Within r2SCAN+rVV10, monoclinic ordered CdGeAs₁.₅P₀.₅ (No. 5) is found to have a root-mean-square displacement of arsenic atoms along a at 298 K of 0.105 Å, a r.m.s. amplitude of vibration of arsenic parallel to the b axis at 298 K of 0.097 Å, a root mean square atomic displacement (As, ∥ c, 298 K) of 0.097 Å, a root-mean-square displacement of phosphorus atoms along a at 298 K of 0.093 Å, a r.m.s. amplitude of vibration of phosphorus parallel to the b axis at 298 K of 0.096 Å and a root mean square atomic displacement (P, ∥ c, 298 K) of 0.097 Å.

rhombohedral CuInSeS (No. 160) was studied in r²SCAN, where its root mean square atomic displacement (S, ∥ c, 298 K) equals 0.109 Å and its r.m.s. amplitude of thermal vibration of S transverse to the c-axis at T = 298 K equals 0.105 Å.

Within r2SCAN+U, orthorhombic CaV₄O₁₀ (No. 25) is found to have a root-mean-square displacement of oxygen atoms along a at 298 K of 0.099 Å, a r.m.s. amplitude of vibration of oxygen parallel to the b axis at 298 K of 0.097 Å and a root mean square atomic displacement (O, ∥ c, 298 K) of 0.123 Å.

AgAlSeS (Cc) was studied in r²SCAN, where its root-mean-square displacement of silver atoms along a at 298 K equals 0.165 Å, its r.m.s. amplitude of vibration of silver parallel to the b axis at 298 K equals 0.165 Å, its root mean square atomic displacement (Ag, ∥ c, 298 K) equals 0.174 Å, its root-mean-square displacement of aluminum atoms along a at 298 K equals 0.105 Å, its r.m.s. amplitude of vibration of aluminum parallel to the b axis at 298 K equals 0.105 Å and its root mean square atomic displacement (Al, ∥ c, 298 K) equals 0.102 Å.

Within r2SCAN+rVV10, monoclinic HgC₄N₂H₄Cl₂ (No. 12) is found to have a root-mean-square displacement of chlorine atoms along a at 298 K of 0.160 Å, a r.m.s. amplitude of vibration of chlorine parallel to the b axis at 298 K of 0.185 Å and a root mean square atomic displacement (Cl, ∥ c, 298 K) of 0.173 Å.

monoclinic ordered ZnSnAs₁.₅P₀.₅ (No. 5) was studied in r2SCAN+rVV10, where its root-mean-square displacement of zinc atoms along a at 298 K equals 0.108 Å, its r.m.s. amplitude of vibration of zinc parallel to the b axis at 298 K equals 0.108 Å, its root mean square atomic displacement (Zn, ∥ c, 298 K) equals 0.109 Å, its root-mean-square displacement of tin atoms along a at 298 K equals 0.092 Å, its r.m.s. amplitude of vibration of tin parallel to the b axis at 298 K equals 0.094 Å and its root mean square atomic displacement (Sn, ∥ c, 298 K) equals 0.095 Å.

monoclinic Mn₂CrSe₃S (No. 8) was studied in r²SCAN, where its root-mean-square displacement of selenium atoms along a at 298 K equals 0.096 Å, its r.m.s. amplitude of vibration of selenium parallel to the b axis at 298 K equals 0.090 Å, its root mean square atomic displacement (Se, ∥ c, 298 K) equals 0.091 Å, its root-mean-square displacement of sulfur atoms along a at 298 K equals 0.099 Å, its r.m.s. amplitude of vibration of sulfur parallel to the b axis at 298 K equals 0.102 Å and its root mean square atomic displacement (S, ∥ c, 298 K) equals 0.092 Å.

Within r2SCAN+rVV10, AgAlTe2 (Pmn21) is found to have a root-mean-square displacement of tellurium atoms along a at 298 K of 0.149 Å, a r.m.s. amplitude of vibration of tellurium parallel to the b axis at 298 K of 0.130 Å and a root mean square atomic displacement (Te, ∥ c, 298 K) of 0.140 Å.

monoclinic InSbSe (No. 8) was studied in r2SCAN+rVV10, where its root-mean-square displacement of selenium atoms along a at 298 K equals 0.141 Å, its r.m.s. amplitude of vibration of selenium parallel to the b axis at 298 K equals 0.119 Å and its root mean square atomic displacement (Se, ∥ c, 298 K) equals 0.126 Å.

Within r2SCAN+U, monoclinic Na₄FePtO₆ (No. 5) is found to have a root-mean-square displacement of sodium atoms along a at 298 K of 0.099 Å, a r.m.s. amplitude of vibration of sodium parallel to the b axis at 298 K of 0.093 Å, a root mean square atomic displacement (Na, ∥ c, 298 K) of 0.096 Å, a root-mean-square displacement of iron atoms along a at 298 K of 0.069 Å, a r.m.s. amplitude of vibration of iron parallel to the b axis at 298 K of 0.068 Å and a root mean square atomic displacement (Fe, ∥ c, 298 K) of 0.074 Å.

Within r2SCAN+rVV10, orthorhombic CH₃CsN₂O (No. 19) is found to have a root-mean-square displacement of cesium atoms along a at 298 K of 0.162 Å, a r.m.s. amplitude of vibration of cesium parallel to the b axis at 298 K of 0.153 Å, a root mean square atomic displacement (Cs, ∥ c, 298 K) of 0.166 Å, a root-mean-square displacement of carbon atoms along a at 298 K of 0.128 Å, a r.m.s. amplitude of vibration of carbon parallel to the b axis at 298 K of 0.138 Å and a root mean square atomic displacement (C, ∥ c, 298 K) of 0.139 Å.

monoclinic Na₂ZnGeO₄ (No. 7) was studied in r²SCAN, where its root-mean-square displacement of germanium atoms along a at 298 K equals 0.081 Å, its r.m.s. amplitude of vibration of germanium parallel to the b axis at 298 K equals 0.080 Å, its root mean square atomic displacement (Ge, ∥ c, 298 K) equals 0.078 Å, its root-mean-square displacement of oxygen atoms along a at 298 K equals 0.107 Å, its r.m.s. amplitude of vibration of oxygen parallel to the b axis at 298 K equals 0.107 Å and its root mean square atomic displacement (O, ∥ c, 298 K) equals 0.099 Å.

triclinic CdSnGeAsP (No. 1) was studied in r²SCAN, where its root-mean-square displacement of cadmium atoms along a at 298 K equals 0.202 Å, its r.m.s. amplitude of vibration of cadmium parallel to the b axis at 298 K equals 0.116 Å, its root mean square atomic displacement (Cd, ∥ c, 298 K) equals 0.111 Å, its root-mean-square displacement of tin atoms along a at 298 K equals 0.101 Å, its r.m.s. amplitude of vibration of tin parallel to the b axis at 298 K equals 0.106 Å and its root mean square atomic displacement (Sn, ∥ c, 298 K) equals 0.111 Å.

Within r²SCAN, monoclinic ordered BaGe₀.₅Si₁.₅O₅ (No. 4) is found to have a root-mean-square displacement of silicon atoms along a at 298 K of 0.084 Å, a r.m.s. amplitude of vibration of silicon parallel to the b axis at 298 K of 0.081 Å, a root mean square atomic displacement (Si, ∥ c, 298 K) of 0.076 Å, a root-mean-square displacement of oxygen atoms along a at 298 K of 0.118 Å, a r.m.s. amplitude of vibration of oxygen parallel to the b axis at 298 K of 0.105 Å and a root mean square atomic displacement (O, ∥ c, 298 K) of 0.109 Å.

Within r²SCAN, SrRuTeO6 (P312) is found to have a root mean square atomic displacement (Sr, ∥ c, 298 K) of 0.077 Å, a r.m.s. amplitude of thermal vibration of Sr transverse to the c-axis at T = 298 K of 0.094 Å, a root mean square atomic displacement (Ru, ∥ c, 298 K) of 0.077 Å, a r.m.s. amplitude of thermal vibration of Ru transverse to the c-axis at T = 298 K of 0.066 Å, a root mean square atomic displacement (Te, ∥ c, 298 K) of 0.082 Å and a r.m.s. amplitude of thermal vibration of Te transverse to the c-axis at T = 298 K of 0.062 Å.

Within r²SCAN, monoclinic YScSi₂O₇ (No. 5) is found to have a root-mean-square displacement of yttrium atoms along a at 298 K of 0.064 Å, a r.m.s. amplitude of vibration of yttrium parallel to the b axis at 298 K of 0.064 Å, a root mean square atomic displacement (Y, ∥ c, 298 K) of 0.083 Å, a root-mean-square displacement of scandium atoms along a at 298 K of 0.061 Å, a r.m.s. amplitude of vibration of scandium parallel to the b axis at 298 K of 0.064 Å and a root mean square atomic displacement (Sc, ∥ c, 298 K) of 0.068 Å.

Within r²SCAN, orthorhombic NaGe₃P₃ (No. 26) is found to have a root-mean-square displacement of phosphorus atoms along a at 298 K of 0.091 Å, a r.m.s. amplitude of vibration of phosphorus parallel to the b axis at 298 K of 0.102 Å and a root mean square atomic displacement (P, ∥ c, 298 K) of 0.105 Å.

Within r2SCAN+U, triclinic Mg₂MnNbO₆ (No. 1) is found to have a root-mean-square displacement of magnesium atoms along a at 298 K of 0.071 Å, a r.m.s. amplitude of vibration of magnesium parallel to the b axis at 298 K of 0.071 Å, a root mean square atomic displacement (Mg, ∥ c, 298 K) of 0.072 Å, a root-mean-square displacement of manganese atoms along a at 298 K of 0.057 Å, a r.m.s. amplitude of vibration of manganese parallel to the b axis at 298 K of 0.059 Å and a root mean square atomic displacement (Mn, ∥ c, 298 K) of 0.056 Å.

Within r²SCAN, monoclinic ordered AuGaSe₁.₅S₀.₅ (No. 5) is found to have a root-mean-square displacement of gold atoms along a at 298 K of 0.146 Å, a r.m.s. amplitude of vibration of gold parallel to the b axis at 298 K of 0.139 Å, a root mean square atomic displacement (Au, ∥ c, 298 K) of 0.177 Å, a root-mean-square displacement of gallium atoms along a at 298 K of 0.122 Å, a r.m.s. amplitude of vibration of gallium parallel to the b axis at 298 K of 0.110 Å and a root mean square atomic displacement (Ga, ∥ c, 298 K) of 0.125 Å.

monoclinic BiMnWO₆ (No. 9) was studied in r2SCAN+U, where its root-mean-square displacement of tungsten atoms along a at 298 K equals 0.063 Å, its r.m.s. amplitude of vibration of tungsten parallel to the b axis at 298 K equals 0.067 Å, its root mean square atomic displacement (W, ∥ c, 298 K) equals 0.079 Å, its root-mean-square displacement of oxygen atoms along a at 298 K equals 0.088 Å, its r.m.s. amplitude of vibration of oxygen parallel to the b axis at 298 K equals 0.089 Å and its root mean square atomic displacement (O, ∥ c, 298 K) equals 0.097 Å.

In2GeSe (I-42d) was studied in r2SCAN+rVV10, where its root mean square atomic displacement (In, ∥ c, 298 K) equals 0.125 Å, its r.m.s. amplitude of thermal vibration of In transverse to the c-axis at T = 298 K equals 0.125 Å, its root mean square atomic displacement (Ge, ∥ c, 298 K) equals 0.117 Å, its r.m.s. amplitude of thermal vibration of Ge transverse to the c-axis at T = 298 K equals 0.120 Å, its root mean square atomic displacement (Se, ∥ c, 298 K) equals 0.111 Å and its r.m.s. amplitude of thermal vibration of Se transverse to the c-axis at T = 298 K equals 0.110 Å.

Within r²SCAN, CuMn2GeS4 (I-42m) is found to have a root mean square atomic displacement (Cu, ∥ c, 298 K) of 0.142 Å, a r.m.s. amplitude of thermal vibration of Cu transverse to the c-axis at T = 298 K of 0.141 Å, a root mean square atomic displacement (Mn, ∥ c, 298 K) of 0.125 Å, a r.m.s. amplitude of thermal vibration of Mn transverse to the c-axis at T = 298 K of 0.127 Å, a root mean square atomic displacement (Ge, ∥ c, 298 K) of 0.107 Å and a r.m.s. amplitude of thermal vibration of Ge transverse to the c-axis at T = 298 K of 0.116 Å.

monoclinic GeAsP (No. 5) was studied in r2SCAN+rVV10, where its root-mean-square displacement of phosphorus atoms along a at 298 K equals 0.118 Å, its r.m.s. amplitude of vibration of phosphorus parallel to the b axis at 298 K equals 0.097 Å and its root mean square atomic displacement (P, ∥ c, 298 K) equals 0.097 Å.

Within r²SCAN, monoclinic ordered CuGeAs₀.₅P₁.₅ (No. 5) is found to have a root-mean-square displacement of arsenic atoms along a at 298 K of 0.091 Å, a r.m.s. amplitude of vibration of arsenic parallel to the b axis at 298 K of 0.096 Å, a root mean square atomic displacement (As, ∥ c, 298 K) of 0.092 Å, a root-mean-square displacement of phosphorus atoms along a at 298 K of 0.095 Å, a r.m.s. amplitude of vibration of phosphorus parallel to the b axis at 298 K of 0.094 Å and a root mean square atomic displacement (P, ∥ c, 298 K) of 0.094 Å.

Within r2SCAN+rVV10, monoclinic ordered CuIn₀.₅Ga₀.₅TeSe (No. 5) is found to have a root-mean-square displacement of copper atoms along a at 298 K of 0.139 Å, a r.m.s. amplitude of vibration of copper parallel to the b axis at 298 K of 0.129 Å, a root mean square atomic displacement (Cu, ∥ c, 298 K) of 0.133 Å, a root-mean-square displacement of indium atoms along a at 298 K of 0.112 Å, a r.m.s. amplitude of vibration of indium parallel to the b axis at 298 K of 0.113 Å and a root mean square atomic displacement (In, ∥ c, 298 K) of 0.115 Å.

Within r2SCAN+rVV10, Ag2SiTe3 (Cc) is found to have a root-mean-square displacement of tellurium atoms along a at 298 K of 0.147 Å, a r.m.s. amplitude of vibration of tellurium parallel to the b axis at 298 K of 0.139 Å and a root mean square atomic displacement (Te, ∥ c, 298 K) of 0.157 Å.

Within r²SCAN, Na2ZnSi2O6 (Fdd2) is found to have a root-mean-square displacement of silicon atoms along a at 298 K of 0.072 Å, a r.m.s. amplitude of vibration of silicon parallel to the b axis at 298 K of 0.078 Å, a root mean square atomic displacement (Si, ∥ c, 298 K) of 0.078 Å, a root-mean-square displacement of oxygen atoms along a at 298 K of 0.096 Å, a r.m.s. amplitude of vibration of oxygen parallel to the b axis at 298 K of 0.099 Å and a root mean square atomic displacement (O, ∥ c, 298 K) of 0.109 Å.

monoclinic HgBeTe₂ (No. 8) was studied in r2SCAN+rVV10, where its root-mean-square displacement of mercury atoms along a at 298 K equals 0.163 Å, its r.m.s. amplitude of vibration of mercury parallel to the b axis at 298 K equals 0.171 Å, its root mean square atomic displacement (Hg, ∥ c, 298 K) equals 0.143 Å, its root-mean-square displacement of beryllium atoms along a at 298 K equals 0.115 Å, its r.m.s. amplitude of vibration of beryllium parallel to the b axis at 298 K equals 0.123 Å and its root mean square atomic displacement (Be, ∥ c, 298 K) equals 0.121 Å.

Within r²SCAN, triclinic CuAu₂PS₄ (No. 1) is found to have a root-mean-square displacement of phosphorus atoms along a at 298 K of 0.094 Å, a r.m.s. amplitude of vibration of phosphorus parallel to the b axis at 298 K of 0.093 Å, a root mean square atomic displacement (P, ∥ c, 298 K) of 0.098 Å, a root-mean-square displacement of sulfur atoms along a at 298 K of 0.110 Å, a r.m.s. amplitude of vibration of sulfur parallel to the b axis at 298 K of 0.105 Å and a root mean square atomic displacement (S, ∥ c, 298 K) of 0.123 Å.

Within r²SCAN, monoclinic ZnSnAsP (No. 9) is found to have a root-mean-square displacement of zinc atoms along a at 298 K of 0.105 Å, a r.m.s. amplitude of vibration of zinc parallel to the b axis at 298 K of 0.105 Å, a root mean square atomic displacement (Zn, ∥ c, 298 K) of 0.106 Å, a root-mean-square displacement of tin atoms along a at 298 K of 0.091 Å, a r.m.s. amplitude of vibration of tin parallel to the b axis at 298 K of 0.091 Å and a root mean square atomic displacement (Sn, ∥ c, 298 K) of 0.089 Å.

Within r2SCAN+rVV10, orthorhombic Ba₂LaInS₅ (No. 36) is found to have a root-mean-square displacement of indium atoms along a at 298 K of 0.094 Å, a r.m.s. amplitude of vibration of indium parallel to the b axis at 298 K of 0.163 Å, a root mean square atomic displacement (In, ∥ c, 298 K) of 0.112 Å, a root-mean-square displacement of sulfur atoms along a at 298 K of 0.098 Å, a r.m.s. amplitude of vibration of sulfur parallel to the b axis at 298 K of 0.114 Å and a root mean square atomic displacement (S, ∥ c, 298 K) of 0.107 Å.

Within r2SCAN+rVV10, monoclinic MnP₂S₆ (No. 5) is found to have a root-mean-square displacement of sulfur atoms along a at 298 K of 0.101 Å, a r.m.s. amplitude of vibration of sulfur parallel to the b axis at 298 K of 0.102 Å and a root mean square atomic displacement (S, ∥ c, 298 K) of 0.122 Å.